{"compound": "bare NiAl(110) versus methylated amorphous SiO2 (a model of SiOCH), with 2.8 Si-CH3 and 1.4 OH per nm²", "system": "initial uptake of tricarbonyl(2,3-dimethylbutadiene)ruthenium with no inhibitor, precursor supplied at 10 Pa", "method": "transition-state theory on rev-vdW-DF2//r²SCAN+rVV10 (no better than guessing on published processes)", "remark": "this method missed its lab check on sticking probabilities; first steps on ideal surfaces, not a film's selectivity; one patch of a glass that a learned potential made; the slab may have a lower form; this approach missed its lab check on selectivity; uptake on NiAl(110) may be too high; uptake on SiOCH may be too low", "log10 of the uptake rate on NiAl(110) over that on SiOCH (150 °C)": 14.3}